Relaxed structures from a DFT study of a free-standing (111) film of 6 cation layers cut from polar orthorhombic (Pca21) HfO2; polar axis c, 1×2 cell, with 2 × (OH⁻ added on the positive face and H⁺ added on the negative face), doped with 2 Y for Hf and 1 O vacancy per 90 Å² cell

They can include metastable forms, forms that only their symmetry keeps from distorting, and reference structures, such as a clean host or a free molecule. Many lattices were held, and may come from another functional. Learned potentials proposed many of the starting structures, and made any amorphous part.

A film (4 H, 46 Hf, 97 O and 2 Y atoms), relaxed in r2SCAN+rVV10:
149
Lattice="7.1084 0 0 7.0753 12.638 0 0 0 33" pbc="T T F"
H 8.539 3.753 7.016
H 9.146 11.459 7
O 8.001 3.29 7.665
O 9.073 10.891 7.772
O 8.773 5.764 8.249
O 4.625 6.304 8.154
O 12.162 11.903 8.212
O 0.519 0.39 8.294
O 3.689 2.637 8.435
O 7.128 8.77 8.381
Hf 7.043 11.165 8.907
Hf 3.502 4.85 8.989
O 10.454 8.768 8.951
Hf 1.721 1.789 9.063
Hf 5.374 7.907 9.117
Hf 5.192 1.245 9.19
Hf 8.715 7.63 9.159
Hf 10.651 10.886 9.222
Hf 7.267 4.531 9.327
O 6.732 2.552 9.566
O 3.289 0.293 9.695
O 6.933 6.551 9.81
O 12.562 9.96 9.911
O 9.063 3.726 10.051
O 5.141 4.557 10.111
O 8.535 10.878 10.21
O 9.958 6.346 10.371
O 13.286 12.544 10.437
O 1.553 1.367 11.128
O 4.531 1.998 11.086
O 5.138 7.681 11.144
O 8.169 8.323 11.074
O 10.726 10.884 11.392
O 7.253 4.602 11.494
Hf 3.423 0.41 11.864
Hf 7.007 6.734 11.933
Hf 5.365 3.638 11.964
Hf 8.859 9.981 12.037
Hf 8.796 3.281 12.13
Hf 12.313 9.628 12.059
Hf 7.108 0.194 12.207
Hf 10.693 6.514 12.233
O 3.369 4.418 12.29
O 6.867 10.734 12.345
O 6.91 2.247 12.71
O 10.463 8.575 12.695
O 5.45 5.685 12.884
O 8.974 12.01 12.89
O 5.095 0.146 13.012
O 8.69 6.47 13.019
O 2.813 1.928 13.267
O 6.363 8.278 13.258
O 8.148 3.996 14.046
O 11.659 10.321 14.012
O 5.13 3.36 14.086
O 8.667 9.679 14.117
O 7.194 0.252 14.423
O 10.757 6.581 14.44
Hf 6.976 2.413 14.835
Hf 10.525 8.741 14.834
Hf 12.405 11.962 14.937
Hf 5.205 5.278 15.032
Hf 8.887 5.65 14.956
Hf 8.733 11.613 15.042
Hf 3.562 2.199 15.132
Hf 7.09 8.522 15.141
O 3.343 0.095 15.207
O 6.888 6.414 15.175
O 3.345 4.243 15.65
O 6.874 10.563 15.653
O 5.416 1.371 15.806
O 8.954 7.695 15.812
O 1.568 2.122 15.927
O 5.102 8.458 15.939
O 6.361 3.953 16.21
O 9.914 10.279 16.211
O 8.658 5.36 17.034
O 4.576 5.99 16.977
O 12.207 11.68 17.041
O 8.116 12.301 16.98
O 3.638 2.257 17.368
O 7.164 8.574 17.375
Hf 3.411 4.416 17.782
Hf 6.947 10.732 17.787
Hf 1.77 1.336 17.864
Hf 5.294 7.656 17.884
Hf 5.211 0.966 17.954
Hf 8.733 7.286 17.959
O 6.897 2.085 18.075
Hf 7.084 4.188 18.087
O 10.421 8.414 18.099
Hf 10.632 10.518 18.084
O 6.862 6.243 18.57
O 10.413 12.573 18.58
O 8.947 3.375 18.75
O 12.485 9.699 18.77
O 5.1 4.124 18.884
O 8.649 10.433 18.886
O 9.887 5.96 19.129
O 13.455 12.281 19.147
O 4.674 1.644 19.903
O 8.163 7.944 19.921
O 1.535 1.054 19.974
O 5.072 7.389 19.988
O 7.126 4.22 20.332
O 10.714 10.583 20.349
Hf 3.441 0.11 20.69
Hf 6.922 6.404 20.675
Hf 5.261 3.346 20.848
Hf 8.832 9.647 20.826
Hf 1.666 2.948 20.925
O 3.333 4.12 20.977
Hf 10.555 6.253 21.017
Hf 12.257 9.297 20.959
O 6.854 10.443 21.032
Hf 7.072 12.558 21.017
O 10.376 8.303 21.515
O 6.842 1.997 21.601
O 8.92 11.726 21.684
O 5.343 5.502 21.76
O 8.503 5.895 21.821
O 12.21 12.365 21.838
O 2.96 1.609 21.96
O 6.469 7.973 22.021
O 8.575 9.511 22.946
O 5.077 3.276 23.002
O 8.574 3.373 22.963
O 10.475 6.27 23.133
O 11.966 9.837 23.08
O 0.141 0.106 23.269
Hf 6.821 2.339 23.683
Hf 8.73 5.281 23.794
Y 10.359 8.352 23.822
Hf 8.645 11.343 23.784
Hf 12.412 11.871 23.772
Hf 4.988 5.252 23.868
Hf 6.772 8.553 23.884
Y 3.328 2.112 24.025
O 10.391 12.307 24.131
O 6.845 4.53 24.435
O 8.25 7.228 24.394
O 5.318 7.278 24.517
O 5.378 1.202 24.608
O 6.797 10.578 24.618
O 3.326 4.398 24.742
O 1.254 1.902 25.117
O 9.572 9.987 25.242
H 1.01 1.537 25.97
H 10.004 10.385 26

A film (4 H, 46 Hf, 97 O and 2 Y atoms), relaxed in r2SCAN+rVV10:
149
Lattice="7.1084 0 0 7.0753 12.638 0 0 0 33" pbc="T T F"
H 8.545 3.781 7.045
H 9.15 11.487 7.022
O 8.007 3.319 7.695
O 9.077 10.925 7.799
O 4.633 6.334 8.179
O 12.168 11.933 8.238
O 0.52 0.425 8.326
O 8.781 5.794 8.274
O 7.135 8.8 8.406
O 3.697 2.668 8.461
Hf 7.048 11.196 8.935
Hf 3.51 4.88 9.015
O 10.462 8.8 8.976
Hf 1.729 1.82 9.093
Hf 5.382 7.938 9.142
Hf 5.201 1.276 9.218
Hf 8.723 7.66 9.183
Hf 10.657 10.918 9.248
Hf 7.275 4.562 9.355
O 6.738 2.585 9.599
O 3.296 0.325 9.721
O 6.941 6.582 9.835
O 12.569 9.99 9.938
O 9.072 3.756 10.078
O 5.148 4.589 10.139
O 8.541 10.909 10.236
O 9.965 6.377 10.396
O 13.289 12.575 10.466
O 4.536 2.029 11.113
O 8.179 8.354 11.098
O 1.56 1.397 11.156
O 5.145 7.712 11.169
O 10.733 10.916 11.418
O 7.263 4.634 11.521
Hf 3.431 0.441 11.893
Hf 5.374 3.667 11.99
Hf 7.016 6.766 11.957
Hf 12.32 9.66 12.086
Hf 8.866 10.013 12.062
Hf 7.113 0.225 12.236
Hf 8.804 3.312 12.158
O 3.378 4.449 12.318
Hf 10.702 6.545 12.257
O 6.874 10.765 12.371
O 6.918 2.278 12.737
O 10.472 8.605 12.722
O 5.46 5.715 12.907
O 8.98 12.041 12.918
O 5.1 0.18 13.043
O 8.7 6.501 13.044
O 2.818 1.959 13.297
O 6.374 8.308 13.28
O 11.665 10.355 14.039
O 5.139 3.388 14.112
O 8.156 4.026 14.072
O 8.675 9.711 14.14
O 7.199 0.285 14.451
O 10.768 6.608 14.463
Hf 6.983 2.441 14.863
Hf 10.534 8.772 14.859
Hf 5.217 5.307 15.049
Hf 8.898 5.681 14.978
Hf 12.41 11.993 14.971
Hf 8.738 11.644 15.069
O 3.346 0.128 15.236
Hf 3.565 2.227 15.163
O 6.9 6.442 15.2
Hf 7.107 8.554 15.161
O 3.356 4.273 15.673
O 6.88 10.594 15.679
O 5.422 1.406 15.842
O 8.967 7.722 15.832
O 5.118 8.479 15.948
O 1.57 2.164 15.964
O 6.377 3.988 16.232
O 9.914 10.307 16.235
O 4.598 6.009 17
O 8.114 12.34 17.003
O 8.685 5.395 17.066
O 12.205 11.715 17.067
O 3.639 2.288 17.404
O 7.183 8.601 17.389
Hf 3.427 4.448 17.8
Hf 6.955 10.763 17.814
Hf 1.768 1.361 17.906
Hf 5.319 7.681 17.885
Hf 5.203 0.992 17.993
Hf 8.758 7.324 17.991
O 6.888 2.131 18.129
Hf 7.105 4.232 18.098
O 10.449 8.428 18.102
Hf 10.62 10.537 18.117
O 6.89 6.28 18.598
O 10.407 12.591 18.607
O 8.965 3.419 18.781
O 12.489 9.721 18.771
O 5.118 4.149 18.911
O 8.643 10.461 18.904
O 9.917 5.981 19.184
O 13.447 12.316 19.169
O 8.204 8 19.934
O 1.542 1.124 19.994
O 4.627 1.655 19.968
O 5.084 7.372 19.986
O 7.19 4.282 20.353
O 10.668 10.567 20.361
Hf 3.367 0.097 20.719
Hf 7.003 6.459 20.709
Hf 5.31 3.354 20.832
Hf 8.752 3.009 20.919
Hf 5.193 9.274 20.932
Hf 8.807 9.709 20.914
Hf 3.555 6.274 21.047
O 6.857 10.452 21.014
O 3.344 4.133 21.091
Hf 14.067 12.558 21.079
O 6.887 2.02 21.561
O 10.385 8.325 21.604
O 5.407 5.406 21.714
O 8.84 11.847 21.726
O 12.053 12.248 21.845
O 8.69 6.071 21.866
O 6.476 7.924 21.987
O 2.862 1.666 22.082
O 12.089 9.728 22.923
O 5.12 3.145 22.973
O 8.639 9.598 23.034
O 8.327 3.575 23.055
O 6.874 0.15 23.273
O 3.725 6.448 23.284
Hf 6.97 2.151 23.672
Hf 10.384 8.689 23.727
Hf 5.139 5.036 23.778
Hf 8.894 5.618 23.806
Hf 3.221 2.277 23.929
Hf 12.233 11.586 23.858
Y 6.86 8.477 24.034
Y 8.559 11.647 24.078
O 6.859 5.954 24.185
O 4.438 0.813 24.459
O 3.284 4.289 24.595
O 8.901 7.518 24.611
O 10.494 10.67 24.61
O 1.545 1.413 24.663
O 6.697 10.677 24.797
O 6.156 3.454 25.139
O 4.807 8.13 25.148
H 6.621 3.692 25.946
H 11.848 8.614 25.978

A film (4 H, 46 Hf, 97 O and 2 Y atoms), relaxed in r2SCAN+rVV10:
149
Lattice="7.1084 0 0 7.0753 12.638 0 0 0 33" pbc="T T F"
H 8.508 3.735 7.013
H 9.113 11.44 6.995
O 7.968 3.272 7.662
O 9.041 10.871 7.767
O 8.741 5.746 8.245
O 4.593 6.285 8.151
O 12.129 11.885 8.208
O 0.489 0.371 8.289
O 3.656 2.619 8.431
O 7.096 8.751 8.378
O 10.422 8.749 8.948
Hf 7.011 11.146 8.902
Hf 3.469 4.832 8.986
Hf 1.688 1.771 9.059
Hf 5.342 7.888 9.115
Hf 5.158 1.228 9.186
Hf 8.683 7.611 9.156
Hf 10.619 10.868 9.218
Hf 7.234 4.513 9.323
O 6.699 2.534 9.562
O 3.255 0.275 9.691
O 6.901 6.532 9.808
O 12.529 9.941 9.907
O 9.03 3.708 10.048
O 5.109 4.538 10.107
O 8.502 10.858 10.204
O 9.926 6.327 10.369
O 13.253 12.526 10.43
O 1.519 1.35 11.124
O 4.498 1.98 11.08
O 5.107 7.662 11.141
O 8.138 8.303 11.071
O 10.693 10.865 11.388
O 7.22 4.584 11.491
Hf 3.389 0.392 11.859
Hf 6.977 6.715 11.931
Hf 5.332 3.619 11.96
Hf 8.826 9.963 12.031
Hf 8.762 3.264 12.127
Hf 12.281 9.61 12.056
Hf 7.072 0.177 12.201
Hf 10.66 6.494 12.231
O 3.337 4.399 12.286
O 6.834 10.716 12.339
O 6.876 2.23 12.706
O 10.432 8.554 12.692
O 5.418 5.667 12.879
O 8.938 11.993 12.884
O 5.06 0.13 13.005
O 8.659 6.449 13.02
O 2.78 1.911 13.262
O 6.334 8.259 13.254
O 8.116 3.977 14.045
O 11.627 10.303 14.007
O 5.098 3.343 14.083
O 8.634 9.659 14.107
O 7.156 0.235 14.419
O 10.726 6.557 14.439
Hf 6.94 2.394 14.831
Hf 10.494 8.72 14.827
Hf 12.368 11.945 14.932
Hf 5.175 5.257 15.027
Hf 8.856 5.629 14.962
Hf 8.698 11.595 15.029
Hf 3.523 2.184 15.128
Hf 7.064 8.5 15.135
O 3.306 0.079 15.196
O 6.858 6.391 15.174
O 6.844 10.541 15.647
O 3.313 4.226 15.653
O 5.375 1.362 15.803
O 8.925 7.674 15.806
O 1.532 2.104 15.922
O 5.077 8.433 15.924
O 6.336 3.936 16.211
O 9.875 10.259 16.193
O 4.568 5.953 16.976
O 12.168 11.67 17.022
O 8.082 12.288 16.968
O 8.636 5.349 17.05
O 3.588 2.244 17.369
O 7.141 8.545 17.377
Hf 3.388 4.394 17.791
Hf 6.917 10.719 17.774
Hf 1.726 1.318 17.858
Hf 5.268 7.629 17.866
Hf 5.166 0.956 17.952
Hf 8.716 7.264 17.965
O 6.862 2.068 18.077
Hf 7.022 4.173 18.097
O 10.401 8.388 18.066
Hf 10.588 10.495 18.063
O 6.845 6.23 18.599
O 10.374 12.547 18.558
O 12.45 9.689 18.726
O 8.896 3.373 18.765
O 5.063 4.088 18.904
O 8.614 10.412 18.866
O 9.92 5.951 19.139
O 13.394 12.263 19.123
O 4.612 1.625 19.904
O 8.221 7.902 19.945
O 1.508 1.026 19.972
O 5.048 7.396 19.965
O 10.648 10.516 20.32
O 7.072 4.22 20.376
Hf 3.384 0.08 20.655
Hf 6.885 6.385 20.701
Hf 8.793 9.629 20.844
Hf 8.68 2.931 20.891
Hf 5.208 3.321 20.923
Hf 12.283 9.271 20.873
O 6.867 10.413 20.94
O 3.264 4.109 21.027
Hf 10.5 6.231 21.043
Hf 14.087 12.54 21.005
O 6.794 1.935 21.504
O 10.427 8.303 21.644
O 5.251 5.526 21.739
O 8.55 5.887 21.789
O 8.889 11.787 21.76
O 12.042 12.209 21.808
O 2.989 1.657 21.959
O 6.496 7.95 21.995
O 8.454 3.38 22.943
O 8.562 9.501 22.946
O 12.149 9.724 22.924
O 5.067 3.26 23.053
O 14.029 12.551 23.14
O 10.323 6.466 23.453
Hf 8.714 5.215 23.747
Hf 10.487 8.642 23.73
Y 6.806 2.026 23.784
Hf 8.54 11.501 23.837
Hf 12.273 11.62 23.771
Hf 3.28 2.218 23.856
Hf 6.803 8.506 23.907
Y 5.091 5.376 24.029
O 7.175 6.443 24.168
O 1.846 0.87 24.449
O 4.783 0.925 24.432
O 10.415 10.833 24.383
O 3.135 4.113 24.727
O 5.009 7.887 24.709
O 6.822 10.587 24.664
O 6.926 3.977 25.065
O 8.81 8.406 25.091
H 8.865 7.947 25.933
H 7.101 4.064 26.005

A film (4 H, 46 Hf, 97 O and 2 Y atoms), relaxed in r2SCAN+rVV10:
149
Lattice="7.1084 0 0 7.0753 12.638 0 0 0 33" pbc="T T F"
H 8.541 3.814 7.011
H 9.145 11.518 6.99
O 8.002 3.351 7.661
O 9.072 10.955 7.766
O 4.627 6.365 8.146
O 8.774 5.826 8.244
O 12.162 11.965 8.206
O 0.517 0.454 8.291
O 3.691 2.7 8.431
O 7.128 8.831 8.376
O 10.455 8.83 8.945
Hf 7.042 11.227 8.902
Hf 3.504 4.912 8.984
Hf 1.722 1.852 9.059
Hf 5.374 7.968 9.112
Hf 5.193 1.308 9.185
Hf 8.716 7.692 9.153
Hf 10.651 10.949 9.216
Hf 7.269 4.593 9.323
O 6.732 2.615 9.563
O 3.289 0.356 9.69
O 6.934 6.612 9.805
O 12.561 10.021 9.906
O 9.064 3.788 10.047
O 5.142 4.62 10.107
O 8.535 10.938 10.202
O 9.96 6.408 10.366
O 13.285 12.606 10.432
O 1.553 1.43 11.123
O 4.532 2.06 11.08
O 5.138 7.743 11.138
O 8.17 8.384 11.069
O 10.726 10.947 11.385
O 7.254 4.664 11.489
Hf 3.424 0.473 11.859
Hf 7.009 6.795 11.928
Hf 5.367 3.699 11.959
Hf 8.858 10.044 12.029
Hf 8.796 3.343 12.127
Hf 12.312 9.691 12.053
Hf 7.106 0.258 12.202
Hf 10.693 6.575 12.229
O 3.37 4.48 12.286
O 6.867 10.796 12.338
O 6.911 2.31 12.707
O 10.464 8.636 12.689
O 5.451 5.746 12.878
O 8.972 12.072 12.882
O 5.094 0.209 13.008
O 8.691 6.532 13.016
O 6.363 8.34 13.25
O 2.815 1.99 13.263
O 8.147 4.058 14.043
O 11.653 10.386 14.008
O 5.133 3.421 14.082
O 8.668 9.739 14.108
O 7.194 0.317 14.418
O 10.759 6.64 14.436
Hf 6.976 2.475 14.835
Hf 10.524 8.802 14.826
Hf 12.403 12.026 14.935
Hf 5.208 5.336 15.025
Hf 8.89 5.709 14.957
Hf 8.734 11.676 15.03
Hf 3.562 2.26 15.129
Hf 7.095 8.582 15.129
O 3.342 0.157 15.199
O 6.889 6.475 15.171
O 3.35 4.303 15.647
O 6.872 10.626 15.636
O 5.414 1.434 15.806
O 8.956 7.755 15.805
O 1.571 2.191 15.923
O 5.105 8.517 15.924
O 6.361 4.017 16.213
O 9.9 10.336 16.208
O 8.665 5.42 17.033
O 4.585 6.044 16.973
O 12.198 11.741 17.036
O 8.123 12.365 16.965
O 3.638 2.319 17.371
O 7.164 8.634 17.36
Hf 3.422 4.469 17.782
Hf 6.95 10.797 17.764
Hf 1.768 1.4 17.862
Hf 5.299 7.712 17.856
Hf 5.208 1.027 17.963
Hf 8.736 7.353 17.955
O 6.896 2.151 18.069
Hf 7.079 4.248 18.095
O 10.432 8.468 18.084
Hf 10.603 10.579 18.085
O 6.875 6.306 18.571
O 10.413 12.635 18.581
O 8.955 3.449 18.764
O 12.482 9.764 18.756
O 5.1 4.194 18.913
O 8.623 10.503 18.889
O 9.89 6.014 19.127
O 13.476 12.334 19.12
O 4.694 1.703 19.921
O 8.171 8.028 19.906
O 1.535 1.146 19.952
O 5.076 7.432 19.968
O 10.66 10.598 20.334
O 7.141 4.28 20.353
Hf 3.386 0.176 20.69
Hf 6.956 6.474 20.671
Hf 8.784 3.01 20.932
Hf 5.3 3.385 20.905
Hf 12.252 9.329 20.867
Hf 8.795 9.734 20.882
O 3.357 4.176 21.046
Hf 10.583 6.279 20.992
Hf 14.134 12.616 21
O 6.827 10.486 21.077
O 10.358 8.321 21.511
O 6.906 2.011 21.588
O 8.864 11.872 21.694
O 12.138 12.31 21.724
O 5.367 5.572 21.755
O 8.555 5.991 21.812
O 2.971 1.7 21.99
O 6.525 8.05 21.994
O 11.828 9.78 22.925
O 5.246 3.336 23.04
O 8.493 3.499 23
O 8.724 9.603 22.993
O 10.536 6.426 23.144
O 6.918 0.135 23.29
Hf 10.336 8.414 23.646
Hf 12.362 11.585 23.618
Hf 7.033 2.187 23.71
Hf 5.055 5.324 23.845
Hf 8.777 5.398 23.79
Hf 6.873 8.57 23.883
Y 3.375 2.23 24.086
Y 8.728 11.691 24.055
O 10.806 12.529 24.292
O 8.497 7.435 24.394
O 6.919 5.063 24.508
O 5.245 7.501 24.453
O 6.722 10.465 24.633
O 3.346 4.487 24.695
O 1.44 1.417 24.765
O 5.541 2.006 25.174
O 10.097 9.873 25.153
H 5.739 1.56 26.001
H 10.53 9.866 26.01

A film (4 H, 46 Hf, 97 O and 2 Y atoms), relaxed in r2SCAN+rVV10:
149
Lattice="7.1084 0 0 7.0753 12.638 0 0 0 33.1" pbc="T T F"
H 8.513 3.751 7.036
H 9.12 11.46 7.022
O 7.976 3.289 7.687
O 9.048 10.895 7.796
O 4.604 6.306 8.171
O 12.141 11.901 8.233
O 0.489 0.395 8.321
O 8.751 5.765 8.27
O 7.107 8.772 8.404
O 3.67 2.639 8.456
Hf 7.02 11.164 8.931
Hf 3.481 4.851 9.007
O 10.433 8.77 8.973
Hf 1.7 1.79 9.086
Hf 5.353 7.907 9.138
Hf 5.174 1.246 9.211
Hf 8.694 7.631 9.18
Hf 10.63 10.887 9.244
Hf 7.247 4.533 9.349
O 6.711 2.555 9.596
O 3.268 0.295 9.714
O 6.912 6.552 9.831
O 12.541 9.959 9.934
O 9.044 3.726 10.071
O 5.12 4.561 10.13
O 8.512 10.881 10.234
O 9.938 6.347 10.39
O 13.259 12.543 10.461
O 1.533 1.365 11.148
O 4.508 1.999 11.105
O 8.149 8.324 11.095
O 5.117 7.681 11.165
O 10.706 10.884 11.411
O 7.234 4.605 11.515
Hf 3.404 0.41 11.884
Hf 5.346 3.638 11.98
Hf 6.987 6.736 11.955
Hf 8.777 3.282 12.15
Hf 12.292 9.628 12.082
Hf 8.839 9.981 12.059
Hf 7.088 0.192 12.228
O 3.349 4.419 12.308
Hf 10.672 6.515 12.252
O 6.846 10.734 12.369
O 6.891 2.247 12.726
O 10.443 8.575 12.716
O 5.429 5.685 12.903
O 8.955 12.008 12.911
O 5.074 0.149 13.035
O 8.671 6.473 13.039
O 2.791 1.926 13.286
O 6.342 8.278 13.28
O 11.636 10.322 14.033
O 5.108 3.358 14.1
O 8.131 3.996 14.064
O 8.648 9.677 14.138
O 7.175 0.249 14.441
O 10.737 6.581 14.459
Hf 6.956 2.411 14.846
Hf 10.506 8.739 14.857
Hf 5.184 5.279 15.046
Hf 8.867 5.653 14.976
Hf 12.386 11.96 14.959
Hf 3.545 2.199 15.148
Hf 8.714 11.61 15.058
O 3.324 0.094 15.228
O 6.868 6.412 15.192
Hf 7.071 8.52 15.165
O 3.326 4.244 15.669
O 6.855 10.561 15.672
O 5.4 1.372 15.824
O 8.935 7.696 15.836
O 1.548 2.117 15.937
O 5.082 8.461 15.963
O 6.345 3.95 16.214
O 9.894 10.278 16.231
O 4.564 5.993 16.992
O 8.097 12.294 16.996
O 8.643 5.373 17.056
O 12.193 11.683 17.062
O 3.618 2.25 17.376
O 7.146 8.575 17.398
Hf 3.4 4.427 17.799
Hf 6.927 10.725 17.807
Hf 1.755 1.327 17.864
Hf 5.276 7.656 17.915
Hf 5.187 0.972 17.974
Hf 8.716 7.287 17.998
O 6.883 2.078 18.102
Hf 7.066 4.195 18.082
O 10.4 8.414 18.123
Hf 10.609 10.512 18.101
O 6.84 6.242 18.592
O 10.4 12.56 18.594
O 8.927 3.373 18.723
O 12.462 9.706 18.791
O 5.092 4.103 18.872
O 8.626 10.441 18.919
O 9.884 5.964 19.167
O 13.437 12.284 19.166
O 4.603 1.646 19.928
O 8.12 7.961 19.946
O 1.554 1.039 19.989
O 5.052 7.401 20.009
O 7.128 4.215 20.309
O 10.688 10.58 20.377
Hf 3.418 0.084 20.697
Hf 6.893 6.397 20.704
Hf 5.26 3.358 20.849
Hf 8.741 2.954 20.854
Hf 8.808 9.636 20.866
O 3.313 4.082 20.97
Hf 12.231 9.283 20.986
Hf 7.051 12.546 21.022
Hf 10.544 6.218 21.087
O 6.828 10.431 21.068
O 6.825 1.962 21.552
O 10.352 8.276 21.556
O 5.327 5.449 21.71
O 8.891 11.739 21.717
O 8.494 5.905 21.825
O 12.192 12.376 21.844
O 2.933 1.596 22.052
O 6.4 7.949 22.082
O 8.451 3.416 22.805
O 5.06 3.16 22.981
O 8.559 9.527 22.983
O 11.897 9.887 23.073
O 10.442 6.216 23.244
O 0.093 0.119 23.316
Hf 6.868 2.295 23.648
Hf 8.714 5.188 23.787
Hf 8.618 11.358 23.82
Hf 12.369 11.838 23.767
Hf 3.451 2.048 23.907
Y 10.326 8.331 23.865
Hf 6.728 8.552 23.943
Y 5.045 5.213 24.071
O 10.362 12.397 24.093
O 8.147 7.151 24.4
O 5.252 1.243 24.586
O 6.981 4.244 24.606
O 6.765 10.592 24.634
O 3.168 4.019 24.681
O 5.22 7.493 24.683
O 1.505 1.782 24.946
O 9.571 10.037 25.257
H 1.512 2.457 25.638
H 9.929 10.379 26.078

A film (4 H, 46 Hf, 97 O and 2 Y atoms), relaxed in r2SCAN+rVV10:
149
Lattice="7.1084 0 0 7.0753 12.638 0 0 0 33.1" pbc="T T F"
H 9.14 10.622 7.001
H 8.398 3.564 7.234
O 7.874 3.131 7.916
O 8.985 10.99 7.874
O 4.579 6.272 8.29
O 8.753 5.683 8.415
O 7.113 8.74 8.452
O 12.178 11.883 8.523
O 3.7 2.628 8.669
O 10.438 8.77 9.029
Hf 7.043 10.923 8.98
O 0.222 0.335 9.064
Hf 3.484 4.792 9.176
Hf 5.348 7.852 9.249
Hf 8.735 7.561 9.315
Hf 1.704 1.753 9.353
Hf 10.6 10.876 9.432
Hf 5.136 1.207 9.54
Hf 7.21 4.512 9.536
O 3.174 0.286 9.828
O 6.923 6.558 9.932
O 6.601 2.589 9.961
O 12.574 9.919 10.033
O 9.022 3.693 10.22
O 5.119 4.646 10.308
O 8.504 10.79 10.294
O 9.944 6.349 10.527
O 8.187 8.305 11.191
O 5.429 0.114 11.314
O 5.129 7.666 11.282
O 1.581 1.378 11.367
O 4.211 2.212 11.351
O 10.683 10.814 11.546
O 7.266 4.672 11.661
Hf 5.357 3.673 12.147
Hf 7.022 6.754 12.097
Hf 3.428 0.483 12.181
Hf 12.329 9.609 12.19
Hf 8.829 9.968 12.217
Hf 7.172 0.246 12.315
Hf 8.79 3.35 12.337
O 6.857 10.755 12.332
Hf 10.696 6.536 12.415
O 3.336 4.499 12.5
O 6.835 2.259 12.789
O 10.483 8.582 12.877
O 8.921 12.002 12.916
O 5.461 5.71 13.069
O 8.694 6.536 13.205
O 6.418 8.298 13.396
O 2.642 2.025 13.517
O 11.827 10.28 14.112
O 3.954 0.194 14.24
O 8.156 4.08 14.233
O 6.859 0.105 14.335
O 5.095 3.386 14.258
O 8.688 9.677 14.287
O 10.773 6.612 14.627
Hf 10.553 8.79 14.985
Y 7.02 2.361 15.079
Hf 8.9 5.691 15.136
Hf 5.224 5.303 15.223
Y 8.759 11.824 15.217
Hf 3.659 2.214 15.288
Hf 7.126 8.555 15.311
Hf 12.398 11.783 15.323
O 6.909 6.456 15.371
O 3.331 4.237 15.846
O 6.935 10.551 15.944
O 1.832 1.561 15.99
O 8.996 7.775 16.024
O 5.308 1.214 16.106
O 5.132 8.475 16.118
O 10.279 10.539 16.277
O 6.31 4.036 16.472
O 8.68 5.401 17.236
O 4.574 6.027 17.169
O 12.274 11.698 17.371
O 8.084 12.31 17.363
O 3.663 2.319 17.583
O 7.183 8.574 17.588
Hf 3.446 4.439 17.976
Hf 1.83 1.352 18.126
Hf 5.32 7.679 18.069
Hf 6.995 10.732 18.063
Hf 5.247 1.009 18.218
O 6.959 2.118 18.193
Hf 8.758 7.315 18.161
Hf 7.099 4.251 18.3
O 10.444 8.462 18.258
Hf 10.68 10.535 18.308
O 6.894 6.281 18.805
O 10.44 12.599 18.809
O 8.964 3.41 18.954
O 12.504 9.702 19.003
O 5.123 4.151 19.113
O 8.712 10.409 19.093
O 9.946 5.999 19.341
O 13.454 12.327 19.43
O 8.181 7.989 20.136
O 1.601 1.097 20.234
O 4.618 1.696 20.151
O 5.128 7.414 20.204
O 7.185 4.279 20.527
O 10.74 10.613 20.541
Hf 3.447 0.129 20.937
Hf 6.972 6.453 20.914
Hf 5.33 3.354 21.066
Hf 8.887 9.651 21.062
Hf 8.745 3.025 21.181
Hf 3.552 6.252 21.206
Hf 12.292 9.334 21.18
O 3.338 4.127 21.273
O 6.899 10.431 21.261
Hf 7.102 12.573 21.256
O 6.89 1.95 21.776
O 10.437 8.267 21.768
O 5.398 5.422 21.899
O 8.949 11.73 21.914
O 8.676 6.095 22
O 12.217 12.422 22.035
O 2.882 1.671 22.33
O 6.423 7.987 22.315
O 5.132 3.139 23.146
O 8.112 3.698 23.096
O 8.675 9.444 23.145
O 11.655 10.015 23.106
O 0.101 0.002 23.492
O 3.631 6.325 23.461
Hf 8.841 5.447 23.919
Hf 12.374 11.763 23.945
Hf 6.971 2.097 23.979
Hf 5.115 4.97 23.981
Hf 10.515 8.407 23.972
Hf 8.659 11.272 23.991
Hf 3.404 1.97 24.225
Hf 6.946 8.278 24.215
O 6.833 6.026 24.275
O 10.366 12.344 24.3
O 3.263 4.116 24.689
O 8.805 7.419 24.745
O 6.806 10.422 24.695
O 5.263 1.108 24.752
O 1.559 1.785 24.975
O 5.102 8.079 24.967
O 6.22 3.635 25.327
O 9.764 9.938 25.33
H 6.721 3.929 26.09
H 10.259 10.227 26.099
